With HSE06-D3(BJ)//r²SCAN+rVV10, we obtain for a neutral Ga atom on Si's site in H-covered 4H-SiC(0001) (0.98 nm² cell) (remark: r2SCAN+rVV10 missed its lab check; a state is metallic, and so sensitive to the k-mesh; its electronic state is in doubt) a segregation energy from the fifth atomic layer to the top atomic layer (negative if favourable) of 0.08 eV, a segregation energy from the fifth atomic layer to the third atomic layer (negative if favourable) of 0.03 eV and a segregation energy from the fifth atomic layer to the top atomic layer, with that site's H gone to the gas as ½ H2 (negative if favourable) of -1.39 eV.

With RPBE//r²SCAN+rVV10, we obtain for a neutral O atom on N's site in clean (11-20)-oriented GaN surface (surface cell area 1.14 nm²) (remark: r2SCAN+rVV10 missed its lab check; may include the trapping of the dopant's carrier) a segregation energy from the fifth atomic layer to the top atomic layer (negative if favourable) of -1.05 eV, a segregation energy from the fifth atomic layer to the third atomic layer (negative if favourable) of -0.17 eV and a segregation energy from the fifth atomic layer to the fourth atomic layer (negative if favourable) of -0.02 eV.

With rev-vdW-DF2//r²SCAN+rVV10, we obtain for a neutral S atom on C's site in H-covered 4H-SiC(000-1) (0.98 nm² cell) (remark: r2SCAN+rVV10 missed its lab check; other bonds change too; the dopant has lost some of that site's bonds) a segregation energy from the fifth atomic layer to the top atomic layer (negative if favourable) of -1.78 eV.

With HSE06-D3(BJ)//r²SCAN+rVV10, we obtain for a neutral P atom on Si's site in 4H-SiC(0001) covered with H (surface cell area 0.98 nm²) (remark: r2SCAN+rVV10 missed its lab check; its electronic state is in doubt) a segregation energy from the fifth atomic layer to the top atomic layer (negative if favourable) of -0.22 eV, a segregation energy from the fifth atomic layer to the third atomic layer (negative if favourable) of -0.02 eV and a segregation energy from the fifth atomic layer to the top atomic layer, with that site's H gone to the gas as ½ H2 (negative if favourable) of -1.23 eV.